First-principles data

isolated slab with 6 metal-atom layers built from bulk ferroelectric Pca21 Hf₀.₅Zr₀.₅O₂ in the (001) orientation, polar axis c, Hf and Zr in alternate planes, 1×2 cell, with 2 × (OH⁻ added on the positive face and H⁺ added on the negative face), doped with 2 Lu for Hf and 1 O vacancy per 53 Å² cell, dopants in the middle layers by one-shot HSE06 on r²SCAN+rVV10 orbitals and geometries (remark: not checked against measurements; sensitive to the arrangement of H; the k-mesh can miss a band edge; 4f levels left out) -> ionization energy I at the face with positive polarization charge 7.57 eV, ionisation energy I of the surface with negative bound charge 7.82 eV, EA (positive polar face) 2.20 eV, electron affinity (negative polarization face) 2.45 eV, computed E_gap (counting any surface states) 5.37 eV